With DFT-r2SCAN, we obtain for an O atom (bonded to 1 In and 2 Ga; to 1 In, 2 Ga and 1 Zn without the defect; 3.01 Å from the defect) at an O vacancy (charge 0; the missing O was bonded to 1 In, 1 Ga and 2 Zn; nearest metals In at 1.5 Å, Ga at 1.8 Å, Zn at 2.2 Å, Zn at 2.7 Å and Ga at 3.5 Å) in melt-quenched amorphous InGaZnO4 (quench rate 3 K/ps) (remark: not checked against measurements; a learned potential made the glass; includes a lasting rearrangement of the glass; with the core hole its sign may differ) an initial-state contribution to the O 1s binding energy shift from the average over O atoms in the defect-free film of 0.29 eV and an initial-state ΔBE(O 1s) vs. the same atom without the defect of -0.07 eV.